Calculated properties

compound	method	result
cubic LuPd(110)/tetragonal TaO<sub>2</sub>(100)	r2SCAN+rVV10	work of interfacial separation 2.10 J/m²; shortest distance across the interface 2.07 Å; ΔΦ (LuPd relative to TaO<sub>2</sub>) -0.945 eV
P213 CoSi(100) on Fm-3m Al(100)	r2SCAN+rVV10	work of interfacial separation 2.68 J/m²; shortest distance across the interface 2.33 Å; ΔΦ (CoSi relative to Al) 0.254 eV